Computed values

DFT-PBE run on MgZnO2 (R-3m) finished: lowest optical phonon at the zone centre (negative if imaginary) = 151.2 cm⁻¹, mean electronic relative permittivity = 4.066, long-wavelength refractive index (mean over directions) = 2.017, birefringence (extraordinary less ordinary index) = -0.015
SevenNet-0 (machine-learned potential) run on TiSiO₄ (C2, no. 5) finished: lowest optical phonon at the zone centre (negative if imaginary) = -29.89 cm⁻¹
PET-MAD-S 1.6 (machine-learned potential) run on BaCuSF (P4/nmm) finished: lowest optical phonon at the zone centre (negative if imaginary) = 51.45 cm⁻¹
DFT-PBEsol run on ordered Ga₀.₇₅Al₀.₂₅N (P3m1, no. 156) finished: lowest optical phonon at the zone centre (negative if imaginary) = 107.2 cm⁻¹, mean electronic relative permittivity = 5.465, long-wavelength refractive index (mean over directions) = 2.338, birefringence (extraordinary less ordinary index) = 0.036
PET-OMat-S (machine-learned potential) run on HfZrTaN₃ (P-3m1, no. 164) finished: lowest optical phonon at the zone centre (negative if imaginary) = 68.49 cm⁻¹
PET-OMat-S (machine-learned potential) run on YScInN₃ (Cm, no. 8) finished: lowest optical phonon at the zone centre (negative if imaginary) = 97.30 cm⁻¹
DFT-PBE run on Ti₆AlN₇ (C2/m, no. 12) finished: lowest optical phonon at the zone centre (negative if imaginary) = 194.1 cm⁻¹
MACE-MPA-0 (machine-learned potential) run on Ta₃PtSi₄ (Pm, no. 6) (remark: doubtful: it relaxed to a cell whose proportions differ from the given one's by over 8%) finished: lowest optical phonon at the zone centre (negative if imaginary) = 44.10 cm⁻¹